an adlayer of CH3O on Al/Cu-terminated θ-CuAl2(101), 1.41 nm² cell | optB88-vdW//rev-vdW-DF2 (remark: not checked against measurements) | average formation energy per adsorbate at a coverage of 0.7 nm⁻², relative to gas-phase CH4, H2O and H2 -0.28 eV | average formation energy per adsorbate at a coverage of 7.1 nm⁻², relative to gas-phase CH4, H2O and H2 -0.31 eV